PoGa2S4 (I4/m)
functional: HSE
calculated min. direct gap: 2.887 eV